- SiO2 on Si(001) (model 2), Si dangling bond (backed by three Si, a model of the Pb1 centre) near the interface, 1.1 Å into the Si from interface 2, total charge 0, reaction: Si• + HF → Si-F + H: r²SCAN + transition-state theory with a kT/h prefactor (remark: one path at one site in one model; the released atom ends up bonded, not free; an end point may not be fully relaxed; the products have a lower arrangement; not checked against measurements) log10 of the zero-point-corrected reverse rate per second (at 125 °C) -4.7, log10 of the zero-point-corrected reverse rate per second (at 400 °C) 2.7